Task: estimate the PBEsol result for a Vac(C) (q = 0) center (next to 4 Nb) in C4Nb2SiTi (P3m1) (32-atom cell).
Answer: electronic DOS in a window of about ±0.4 eV centered on the Fermi energy 0.346 states/eV per atom

Q: What does PBEsol give for a Vac(Ti) (q = 0) center (site 3 of 3) in Ti3GaC (titanium gallium carbide) (Cmmm) (30-atom cell)?
A: The electronic DOS in a window of about ±0.4 eV centered on the Fermi energy is 0.699 states/eV per atom.

Task: estimate the HSE12s result for MoSi3C4 (Pmm2).
Answer: electronic DOS in a window of about ±0.4 eV centered on the Fermi energy 0.182 states/eV per atom

Task: estimate the r2SCAN result for GeH6Zn (R-3).
Answer: electronic DOS in a window of about ±0.4 eV centered on the Fermi energy 0.091 states/eV per atom

Task: estimate the r2SCAN+SOC result for intermetallic BaSrMgIn (F-43m).
Answer: electronic DOS in a window of about ±0.4 eV centered on the Fermi energy 0.744 states/eV per atom

Q: What does r2SCAN give for Ti4PdAu (P4/mmm)?
A: The electronic DOS in a window of about ±0.4 eV centered on the Fermi energy is 0.682 states/eV per atom, the G_VRH is 54.21 GPa, the polycrystalline Young's modulus (Hill) is 144.9 GPa, the elastic tensor component C11 is 229.2 GPa, the elastic tensor component C12 is 90.05 GPa and the elastic tensor component C13 is 134.4 GPa.

Task: estimate the SOGGA result for a Zn(Cu) (q = 0) center (site 1 of 4) in intermetallic Cu9ZnGa2 (P4/mmm) (48-atom cell).
Answer: electronic DOS in a window of about ±0.4 eV centered on the Fermi energy 0.291 states/eV per atom

Task: estimate the LDA result for NiCuAg5Zn (Pmmm).
Answer: electronic DOS in a window of about ±0.4 eV centered on the Fermi energy 0.408 states/eV per atom

Task: estimate the HSE06 result for In substituting for Zn in YZnGe (P63/mmc) (25% In).
Answer: electronic DOS in a window of about ±0.4 eV centered on the Fermi energy 0.266 states/eV per atom

Q: What does r2SCAN give for intermetallic Mg4La2NiAu (Amm2)?
A: The electronic DOS in a window of about ±0.4 eV centered on the Fermi energy is 0.578 states/eV per atom.

Q: What does HSE06 give for a Mg(Cu) center in dicalcium cuprate (Immm) (1 in 5)?
A: The electronic DOS in a window of about ±0.4 eV centered on the Fermi energy is 0.062 states/eV per atom.

Q: What does PBEsol give for a Sc(Ni) (q = 0) center in intermetallic Sc4Ru2NiGa (R-3m) (32-atom cell)?
A: The electronic DOS in a window of about ±0.4 eV centered on the Fermi energy is 0.656 states/eV per atom.